Computed values

r2SCAN gives HoCu3Fe4O12 [Im-3, No. 204] an average iron spin moment with its induced spin polarisation included of 4.63 Bohr magnetons.
r2SCAN predicts that perovskite CaCoH$_3$ has an average cobalt spin moment with its induced spin polarisation included of 1.63 Bohr magnetons.
r2SCAN+U gives MnInMoF$_6$ [P-31c] an average manganese spin moment with its induced spin polarisation included of 5 Bohr magnetons and an average molybdenum spin moment with its induced spin polarisation included of 3 Bohr magnetons.
r2SCAN+rVV10 gives MnPS4 [P-1] an average manganese spin moment with its induced spin polarisation included of 4 Bohr magnetons.
r2SCAN+U predicts that Cr$_2$ReO$_6$ [P4$_2$/mnm] has an average chromium spin moment with its induced spin polarisation included of 3 Bohr magnetons and an average rhenium spin moment with its induced spin polarisation included of 1 Bohr magnetons.
r2SCAN predicts that Ag$_5$OF$_4$ [I4/m] has an average oxygen spin moment with its induced spin polarisation included of 0.97 Bohr magnetons.
r2SCAN+rVV10 predicts that GdBiO2Br2 [P4mm] has an average gadolinium spin moment with its induced spin polarisation included of 7 Bohr magnetons.
r2SCAN gives Cr6AlGe [Pm-3] (remark: With all its spins parallel, the crystal lies 96 meV per spin above this order in r2SCAN, which is far less than in the model. So its spins don't follow the model, and none of these values can be relied on) an average chromium spin moment with its induced spin polarisation included of 2.28 Bohr magnetons.
r2SCAN gives CuInTeO$_6$ [P4$_2$nm] an average copper spin moment with its induced spin polarisation included of 1.92 Bohr magnetons.
r2SCAN+U predicts that Rb$_2$NiRhF$_6$ [I4/mmm] has an average nickel spin moment with its induced spin polarisation included of 2 Bohr magnetons and an average rhodium spin moment with its induced spin polarisation included of 1 Bohr magnetons.
r2SCAN predicts that Ti$_3$V [Fm-3m] has an average vanadium spin moment with its induced spin polarisation included of 3.06 Bohr magnetons.
r2SCAN gives ZrTiZn4 [Pmmm] an average titanium spin moment with its induced spin polarisation included of 0.82 Bohr magnetons.